Q: What does r2SCAN+rVV10 give for B2H6 on the silanol-free α-quartz SiO2(0001) surface terminated by Si–O–Si bridges (undissociated, 0.70 molecules/nm²)?
A: The shortest non-bonded adsorbate B to surface O distance is 3.10 Å and the largest Δr(B–H) upon adsorption is 0.004 Å.